First-principles data

We ran r²SCAN on an O atom (bonded to 2 In, 1 Ga and 1 Zn; 3.20 Å from the defect) at an O vacancy (charge +2; the missing O was bonded to 2 In and 1 Ga; nearest metals Ga at 1.7 Å, In at 2.5 Å, In at 2.7 Å, Zn at 3.1 Å and In at 3.4 Å) in amorphous InGaZnO4 of low density (4.75 g/cm³) (remark: not checked against measurements; a learned potential made the glass; without the cell's charged background, about 0.2 eV higher per unit of positive charge; with the core hole its sign may differ) and found that its initial-state O 1s binding-energy shift (relative to its element's mean in the defect-free film) is 0.12 eV and its initial-state O 1s binding-energy shift (relative to the same atom without the defect) is 0.15 eV.